Simulation summary

| compound | symmetry | case | theory | result |
|---|---|---|---|---|
| Ge$_{2}$Bi$_{3}$SbTe$_{8}$ | Pm, monoclinic | 2D slab, 2 monolayers | rev-vdW-DF2 | mean distance to the nearest neighbour 3.015 Å; height between the outermost atoms 24.86 Å; mean spacing of the layers 13.83 Å |
| anti-ThCr2Si2-type Gd$_{2}$BiO$_{2}$ (101) surface | - | 7.4-Å-thick slab | GGA-PBEsol | mean distance to the nearest neighbour 2.396 Å; distance between the film's outermost nuclei 5.906 Å; shortest distance between two atoms 2.125 Å |
| ZrCuSn$_{2}$ (100) surface | P4/nmm, tetragonal | 8.3-Å-thick slab | GGA-PBEsol | mean distance to the nearest neighbour 2.744 Å; distance between the film's outermost nuclei 6.704 Å; shortest distance between two atoms 2.572 Å |
| SrO | - | (001)-cut slab, ca. 13 Å thick, outermost strontium exchanged for cobalt | GGA-PBEsol | mean distance to the nearest neighbour 2.208 Å; height between the outermost atoms 9.734 Å; distance from a replaced site to the nearest atom of the rest of the film 1.970 Å |
| GaAl$_{2}$PAs$_{2}$ (11$\bar{2}$0) surface | P3m1, trigonal | 7.9-Å-thick slab | GGA-PBEsol | mean distance to the nearest neighbour 2.388 Å; distance between the film's outermost nuclei 6.574 Å; shortest distance between two atoms 2.325 Å |
| MgSiO$_{3}$ (100) surface | C2/m, monoclinic | 10.4-Å-thick slab | GGA-PBE | mean distance to the nearest neighbour 1.785 Å; distance between the film's outermost nuclei 9.286 Å; shortest distance between two atoms 1.629 Å |
| GaBP$_{2}$ (11$\bar{2}$0) surface | R3m, rhombohedral | 5.3-Å-thick slab | r2SCAN meta-GGA | mean distance to the nearest neighbour 2.034 Å; distance between the film's outermost nuclei 4.227 Å; shortest distance between two atoms 1.927 Å |
| TaNb$_{2}$C$_{3}$ (010) surface | Immm, orthorhombic | 4.5-Å-thick slab | GGA-PBE | mean distance to the nearest neighbour 2.145 Å; distance between the film's outermost nuclei 2.272 Å; shortest distance between two atoms 2.116 Å |